Calculated properties

- gas-phase dissociative ionization e⁻ + Ni(MeCp)H → NiH + MeCp⁺ + 2 e⁻: r²SCAN-D4//ωB97X-D3(BJ) (remark: not checked against measurements; a ground state's spin is unsure) reaction threshold energy from thermochemistry at 0 K 10.87 eV
- AlN (aluminium nitride), Ge-on-Al substitution adjacent to a N vacancy, in its lowest form at each charge: DFT-HSE06 (remark: not checked against measurements) algebraically smallest eigenvalue of Pij, the elastic dipole tensor, in the +1 charge state with EF at the valence-band edge (positive if the crystal expands) -5.1 eV, middle of the three eigenvalues of the elastic dipole P, charge state q = +1, Fermi level pinned at the VBM, P > 0 for expansion 0.4 eV, largest principal value of the elastic dipole tensor in charge state +1 with the Fermi level at the VBM (positive for lattice expansion) 7.4 eV
- amorphous mixed oxide of indium, gallium and zinc in the atomic proportions 1:3:2, O atom (bonded to 2 Ga and 1 Zn; 3.38 Å from the defect) at an O vacancy (charge +2; the missing O was bonded to 1 In, 1 Ga and 1 Zn; nearest metals Zn at 2.4 Å, In at 2.5 Å, Ga at 2.8 Å, Zn at 3.1 Å and Zn at 3.3 Å): DFT-r2SCAN (remark: such values missed their lab check; a learned potential made the glass) ¹⁷O NMR quadrupolar coupling parameter C_Q 3.99 MHz, electric-field-gradient (EFG) asymmetry η 0.53
- NH₃/O-terminated TiN(111), the O filling every site of the would-be next N layer, coverage 1.08 per nm², intact: RPA@PBEsol//r²SCAN+rVV10 (remark: not checked against measurements; an idealized termination) adsorption energy, defined as E(adsorbate/surface) − E(surface) − E(free adsorbate) -0.58 eV
- gaseous IrClBr2⁻, doublet, anion of: dibromochloroiridium: PBE0-D3(BJ)//ωB97X-D3(BJ) (remark: a ground state's spin is unsure) quartet-state electronic energy with respect to the doublet state 0.06 eV
- reactant complex of the gas-phase reaction Ru(C6H6) + Si(OH)3(Si(OH)3) → Ru(Si(OH)3)2(C6H6), triplet; second reactant: a molecular model of an oxygen vacancy, which is an Si-Si bond; surface modeled: silica: r²SCAN-D4//ωB97X-D3(BJ) (ωB97X-V for some structures) (remark: not checked against measurements) relative enthalpy at 298 K (vs. separated reactants) -97.6 kJ mol⁻¹
- TiSi₂ (titanium disilicide) in Fddd, off-center substitutional O at the Si site, with a the shortest axis and c the longest: DFT-r2SCAN (remark: not checked against measurements) formation energy above that of the most favorable O site, at the Ti-rich extreme where the formation energy of a native defect falls to zero 0.00 eV, formation energy above that of the most favorable O site, at the Si-rich extreme where the formation energy of a native defect falls to zero 2.60 eV, formation energy relative to the most stable O site, at the midpoint of the chemical potential range 0.61 eV
- MgO (magnesium monoxide), Hf-on-Mg substitution, in its lowest form at each charge: DFT-r2SCAN (remark: not checked against measurements) relaxation volume for q = +2, EF at the VBM 9.9 Å^3, trace of the relaxation volume tensor for q = +2, EF at the CBM 29.5 Å^3, dE_f/dε_∥ ((001) biaxial strain, tension positive, charge state +2, EF = E_VBM) -144 meV/%, strain derivative of the defect formation energy under uniaxial tension along [110], charge state +2, Fermi level at the VBM -68 meV/%
- (La, Al) co-substituted perovskite SrTiO₃ (1 La on Sr sites and 1 Al on Ti sites per 4 formula units), lowest arrangement found, (001) film at -2% biaxial strain, space group P2: r²SCAN+rVV10 (remark: not checked against measurements; for one orientation of the dopants) mean Al–X distance (X = bonded atom) 1.898 Å, shortest bond distance involving aluminum 1.872 Å, effective CN of Al atoms 5.9, maximum Al displacement from the ideal position 0.00 Å, maximum O displacement from the ideal position 0.37 Å
- gas-phase reaction [CdF2]2 → 2 CdF2: a collision-limit estimate on ωB97M(2)//PBE0-D3(BJ) (remark: not checked against measurements) log10 of an upper bound on the high-pressure rate constant in s⁻¹ at 200 °C 1.1, log10 of an upper bound on the high-pressure rate constant in s⁻¹ at 300 °C 3.8, log10 of an upper bound on the high-pressure rate constant in s⁻¹ at 400 °C 5.7
- fluorinated bixbyite Y2O3(111), with 3.1 bridging F per nm², etch step *YF2 + HCl(g) → *YF2-Cl + H (on 1 O) (HCl splitting its H-Cl bond), 1.94 nm² cell: HSE06-D3(BJ)//r²SCAN+rVV10 theoretical electronic band gap of the thin slab prior to the step, with surface states included 5.15 eV, vacuum-referenced highest occupied eigenvalue of the slab prior to the step -6.79 eV, slab LUMO energy vs. vacuum before the reaction step -1.63 eV, theoretical HOMO–LUMO gap of the thin slab with the reaction products adsorbed, including surface states 5.17 eV
- Ni (nickel) in Fm-3m, migration of the Cl interstitial, ferromagnetic: PBEsol + harmonic transition-state theory on rescaled RPBE geometries and vibrations (remark: not checked against measurements; most of the impurity would be trapped at vacancies, so a measured diffusivity would be lower) log₁₀ D (D in m²/s) at 100 °C -15.2, log₁₀ D (D in m²/s) at 400 °C -11.2, log₁₀ D (D in m²/s) at 800 °C -9.4, apparent activation energy of the diffusion coefficient at 400 °C 0.65 eV, log10 D0 (D0 in m²/s, T = 400 °C) -6.3